harmonic transition-state theory on RPBE//rev-vdW-DF2 predicts that the reaction HCl* → Cl* + H* on Si-terminated MnP-type RhSi(011) (axes b < a < c) precovered with 15.2 F per nm² (surface cell area 1.58 nm²) (remark: the surface itself rearranges; the layer rearranges into a lower form than its reference; an adsorbed state may be short-lived; the layer has a lower arrangement that the search missed; may include a further rebuilding of the surface; the layer is metastable; only an estimate, as no saddle converged; may be too fast, as any rise to the separated fragments isn't counted; a reactant or product has no intact minimum) has a 300 °C reverse rate constant per site at unit coverages, log10(k/s⁻¹) of 5.6.